Calculated properties

Compound	Case	Theory	Remark	Result
polar orthorhombic (Pca21) Hf0.5Zr0.5O2 with La on 6.25% of the cation sites and compensating vacancies on 1.56% of the O sites	film orientation (001), -3% biaxial strain, Hf15Zr15La2O63 simulation cell, one quasi-random structure	r2SCAN+rVV10	-	average volume per cation 32.87 Å^3; mean displacement of the anions along the polar axis from the cubic fluorite positions 0.269 angstrom; mean of the two in-plane normal stresses (positive in tension) -13.3 GPa
polar orthorhombic (Pca21) Hf0.5Zr0.5O2 with Sc on 6.25% of the cation sites and compensating vacancies on 1.56% of the O sites	(111) film at +3% biaxial strain, one quasi-random Hf15Zr15Sc2O63 cell, uniform polarization reversal with the polar and spacer layers swapping roles	r2SCAN+rVV10	the band's highest image may be no saddle	transition-state volume per cation 36.39 Å^3; calculated E_gap (at the transition state) 4.03 eV
wurtzite Al0.67Sc0.33N with 16.7% La on the cation sublattice	+1% biaxially strained (0001) film, disorder represented by a single Al24Sc16La8N48 SQS, concerted polarization flip through the flat-layered hexagonal structure	r2SCAN+rVV10	-	transition-state volume per cation 24.82 Å^3; ratio of lattice constants c/a at the transition state 1.395; calculated E_gap (at the transition state) 1.46 eV
wurtzite Al0.67Sc0.33N with O on 12.5% of the anion sites and compensating vacancies on 4.17% of the cation sites	stress-free, one quasi-random Al30Sc16N42O6 cell, lowest unconstrained path found for polarization reversal in 48 formula units	r2SCAN+rVV10	-	transition-state volume per cation 23.23 Å^3; ratio of lattice constants c/a at the transition state 1.524; calculated E_gap (at the transition state) 3.25 eV
polar orthorhombic (Pca21) Hf0.5Zr0.5O2 with Ga on 6.25% of the cation sites and compensating vacancies on 1.56% of the O sites	(001) film, +1% biaxial strain, Hf15Zr15Ga2O63 SQS cell, homogeneous polarization switching via Pbcm with O crossing the cation planes	r2SCAN+rVV10	-	transition-state volume per cation 32.95 Å^3; calculated E_gap (at the transition state) 3.69 eV
tetragonal P42/nmc HfO2 co-doped with Al on 12.5% of cation sites and F on 6.25% of anion sites	zero external stress, random alloy modelled by one Hf28Al4O60F4 SQS	r2SCAN+rVV10	the tetragonal cell is distorted, and is tetragonal only on average	average volume per cation 32.70 Å^3
wurtzite GaN with 16.7% In on the cation sublattice	fully relaxed, one Ga40In8N48 SQS, lowest unconstrained polarization switching pathway found for 48 f.u.	r2SCAN+rVV10	-	transition-state volume per cation 24.43 Å^3; ratio of lattice constants c/a at the transition state 1.639; calculated E_gap (at the transition state) 1.70 eV
polar orthorhombic (Pca21) HfO2 with La on 3.12% of the cation sites, Gd on 3.12% of the cation sites and compensating vacancies on 1.56% of the O sites	stress-free, one quasi-random Hf30LaGdO63 cell	r2SCAN+rVV10	-	average volume per cation 33.60 Å^3; mean displacement of the anions along the polar axis from the cubic fluorite positions 0.282 angstrom
Hf0.5Zr0.5O2 with the monoclinic P21/c structure, Be acceptors on 3.12% of the cation sublattice, O-site vacancies (1.56%) providing charge compensation	coherent with the (001) plane of the polar phase at +2% biaxial strain, in its own most stable orientation, one SQS supercell (Zr16Hf15BeO63)	r2SCAN+rVV10	-	average volume per cation 34.75 Å^3; mean of the two in-plane normal stresses (positive in tension) -0.1 GPa
Pbcn-phase HfO2 with Sr substituting 3.12% of the cations, compensated by O vacancies at 1.56% of O sites	coherent with the (001) plane of the polar phase at -3% biaxial strain, in its own most stable orientation, one SQS supercell (Hf31SrO63)	r2SCAN+rVV10	-	average volume per cation 35.69 Å^3; mean of the two in-plane normal stresses (positive in tension) -6.6 GPa
polar orthorhombic (Pca21) ZrO2 with Si on 6.25% of the cation sites	(001) film at -1% biaxial strain, one quasi-random Zr30Si2O64 cell	r2SCAN+rVV10	-	average volume per cation 33.43 Å^3; mean displacement of the anions along the polar axis from the cubic fluorite positions 0.225 angstrom; mean of the two in-plane normal stresses (positive in tension) -4.1 GPa
polar orthorhombic (Pca21) ZrO2 with Al on 6.25% of the cation sites and compensating vacancies on 1.56% of the O sites	coherent with the (111) plane of the polar phase at +1% biaxial strain, in its own most stable orientation, one SQS supercell (Zr30Al2O63)	r2SCAN+rVV10	-	average volume per cation 33.90 Å^3; mean of the two in-plane normal stresses (positive in tension) 2.4 GPa
rock salt AlN with Mg on 16.7% of the cation sites and Si on 16.7% of the cation sites	stress-free, one quasi-random Al32Mg8Si8N48 cell	r2SCAN+rVV10	-	average volume per cation 16.57 Å^3
wurtzite AlN with B on 8.33% of the cation sites, with the dopants filling adjacent basal planes in turn	stress-free, Al44B4N48 cell, uniform polarization reversal through the layered hexagonal structure	r2SCAN+rVV10	-	transition-state volume per cation 19.08 Å^3; ratio of lattice constants c/a at the transition state 1.305; calculated E_gap (at the transition state) 3.48 eV
tetragonal (P42/nmc) Hf0.5Zr0.5O2 with Si on 9.38% of the cation sites	stress-free, one quasi-random Zr15Hf14Si3O64 cell	r2SCAN+rVV10	the tetragonal cell is distorted, and is tetragonal only on average	average volume per cation 33.10 Å^3
aluminum and niobium co-doped tetragonal-phase HfO2 (P42/nmc), at 6.25% and 6.25% of cation sites, respectively	zero external stress, random alloy modelled by one Hf28Al2Nb2O64 SQS	r2SCAN+rVV10	the tetragonal cell is distorted, and is tetragonal only on average	average volume per cation 33.16 Å^3
wurtzite-structure GaN containing 4.17 at.% calcium and 4.17 at.% titanium relative to total cations	zero external stress, random alloy modelled by one Ga44Ca2Ti2N48 SQS	r2SCAN+rVV10	-	average volume per cation 23.13 Å^3; c-to-a ratio 1.620; ū (cell-averaged internal parameter) 0.3778
polar orthorhombic (Pca21) ZrO2 with Ca on 3.12% of the cation sites and compensating vacancies on 1.56% of the O sites	film orientation (111), -1% biaxial strain, Zr31CaO63 simulation cell, one quasi-random structure	r2SCAN+rVV10	-	average volume per cation 33.70 Å^3; mean displacement of the anions along the polar axis from the cubic fluorite positions 0.282 angstrom; mean of the two in-plane normal stresses (positive in tension) -3.6 GPa
polar orthorhombic (Pca21) Hf0.5Zr0.5O2 with Al on 6.25% of the cation sites and compensating vacancies on 1.56% of the O sites	(111) film, ε_xx = ε_yy = 0%, single SQS cell (Hf15Zr15Al2O63), lowest unconstrained switching pathway found, 32 f.u. switched	r2SCAN+rVV10	the saddle is unconfirmed	transition-state volume per cation 33.37 Å^3; calculated E_gap (at the transition state) 4.14 eV
Sn-doped antipolar orthorhombic Pbca HfO2 with 18.8% of the cation sites occupied by Sn	zero external stress, random alloy modelled by one Hf26Sn6O64 SQS	r2SCAN+rVV10	-	average volume per cation 32.83 Å^3
polar orthorhombic (Pca21) HfO2 with Co on 3.12% of the cation sites and compensating vacancies on 1.56% of the O sites	zero stress, single Hf31CoO63 SQS cell, homogeneous polarization switching with polar and spacer layers interchanged	r2SCAN+rVV10	another path to the same state is lower	transition-state volume per cation 35.15 Å^3; calculated E_gap (at the transition state) 2.06 eV
wurtzite AlN with 8.33% Gd on the cation sublattice	-2% biaxially strained (0001) film, disorder represented by a single Al44Gd4N48 SQS, concerted polarization flip through the flat-layered hexagonal structure	r2SCAN+rVV10	4f levels left out	transition-state volume per cation 19.74 Å^3; ratio of lattice constants c/a at the transition state 1.522; calculated E_gap (at the transition state) 3.10 eV
wurtzite-structure GaN containing 8.33 at.% calcium and 8.33 at.% zirconium relative to total cations	film orientation (0001), +2% biaxial strain, Ga40Ca4Zr4N48 simulation cell, one quasi-random structure	r2SCAN+rVV10	-	average volume per cation 24.74 Å^3; c-to-a ratio 1.546; ū (cell-averaged internal parameter) 0.3885; mean of the two in-plane normal stresses (positive in tension) 6.5 GPa
tetragonal (P42/nmc) HfO2:Er with Er at a cation-site fraction of 6.25% and compensating V_O at an O-site fraction of 1.56%	coherent with the (111) plane of the polar phase at -2% biaxial strain, in its own most stable orientation, one SQS supercell (Hf30Er2O63)	r2SCAN+rVV10	the tetragonal cell is distorted, and is tetragonal only on average	average volume per cation 33.40 Å^3; mean of the two in-plane normal stresses (positive in tension) -1.2 GPa
wurtzite-structure Al0.75Sc0.25N containing 8.33 at.% zinc and 8.33 at.% silicon relative to total cations	zero external stress, random alloy modelled by one Al28Sc12Si4Zn4N48 SQS	r2SCAN+rVV10	-	average volume per cation 22.44 Å^3; c-to-a ratio 1.556; ū (cell-averaged internal parameter) 0.3903
polar orthorhombic (Pca21) ZrO2 with Ce on 25% of the cation sites	stress-free, one quasi-random Zr24Ce8O64 cell, lowest unconstrained path found for polarization reversal in 32 formula units	r2SCAN+rVV10	the polar phase is strongly distorted	transition-state volume per cation 35.69 Å^3; calculated E_gap (at the transition state) 2.33 eV
wurtzite-structure GaN containing 8.33 at.% magnesium and 8.33 at.% zirconium relative to total cations	film orientation (0001), +2% biaxial strain, Ga40Mg4Zr4N48 simulation cell, one quasi-random structure	r2SCAN+rVV10	-	average volume per cation 24.11 Å^3; c-to-a ratio 1.554; ū (cell-averaged internal parameter) 0.3870; mean of the two in-plane normal stresses (positive in tension) 7.2 GPa
wurtzite Al0.67Sc0.33N with 2.08% La on the cation sublattice	stress-free, one Al31Sc16LaN48 SQS, homogeneous ferroelectric reversal along the path through the layered-hexagonal nonpolar reference	r2SCAN+rVV10	-	transition-state volume per cation 22.41 Å^3; ratio of lattice constants c/a at the transition state 1.287; calculated E_gap (at the transition state) 1.89 eV
Sc-doped polar orthorhombic (Pca2_1) Hf0.5Zr0.5O2 with Sc on 6.25% of cation sites, compensating vacancies on 1.56% and uncompensated vacancies on 3.12% of the O sites	zero external stress, random alloy modelled by one Hf15Zr15Sc2O61 SQS	r2SCAN+rVV10	-	average volume per cation 33.38 Å^3; mean displacement of the anions along the polar axis from the cubic fluorite positions 0.278 angstrom
polar orthorhombic HfO2 (space group Pca2_1) with 6.25% of the cations replaced by Sc and 3.12% of the anions replaced by F	cell relaxed to zero stress, single Hf30Sc2O62F2 SQS, all units switched together via the tetragonal structure	r2SCAN+rVV10	-	transition-state volume per cation 33.12 Å^3; calculated E_gap (at the transition state) 5.17 eV
Sc-substituted AlN in the layered hexagonal phase, kept flat, with Sc at 41.7% cation-site occupancy	wz (0001) in-plane lattice, ε_∥ = -1%, 1 SQS, Al28Sc20N48	r2SCAN+rVV10	-	average volume per cation 21.04 Å^3; c-to-a ratio 1.383; mean of the two in-plane normal stresses (positive in tension) -29.4 GPa
wurtzite AlN with Sc on 25% of the cation sites	(0001) film at 0% biaxial strain, one quasi-random Al36Sc12N48 cell, uniform polarization reversal through the layered hexagonal structure	r2SCAN+rVV10	-	transition-state volume per cation 20.04 Å^3; ratio of lattice constants c/a at the transition state 1.386; calculated E_gap (at the transition state) 2.01 eV